calcium silver bismuth antimonide (Ca$_4$Ag$_{16}$BiSb$_3$) [P-43m, No. 215] by HSE06 → formation energy per atom -0.25 eV atom⁻¹
platinum vanadium molybdenum selenide (PtVMoSe$_6$) [Cm, No. 8] by r²SCAN+rVV10 → formation energy per atom -0.59 eV atom⁻¹
Sr$_2$Ni$_4$Mg$_5$Zn intermetallic [Cmmm, No. 65] by r²SCAN-L → formation energy per atom -0.09 eV atom⁻¹
PbHg$_2$Mg$_2$Ge$_3$As$_8$ [C2, No. 5] by GGA-PBEsol → formation energy per atom -0.06 eV atom⁻¹